HSE06 on r2SCAN geometries run on non-crystalline In-Zn oxide of metal composition In:Zn = 1:5, O atom (bonded to 2 In and 1 Zn; to 2 In and 2 Zn without the defect; 2.91 Å from the defect) at an O vacancy holding two H (charge +2; as one H on metal and a hydroxyl; the missing O was bonded to 4 Zn; nearest metals Zn at 1.7 Å, Zn at 2.0 Å, Zn at 2.2 Å, Zn at 2.6 Å and In at 3.1 Å) (remark: such values missed their lab check; a learned potential made the glass; includes a lasting rearrangement of the glass) finished: quadrupole coupling C_Q of ¹⁷O = 2.83 MHz